r2SCAN gives Sc at the Σ11 (113)[1-10] symmetric tilt grain boundary in fcc Cu (substituting for Cu, 4.72 solute atoms per nm²) a d_min(Sc-Cu) of 2.53 Å, a net Bader charge of the Sc solute atom of 1.55 e and an expansion normal to the boundary relative to the clean boundary of 0.34 Å.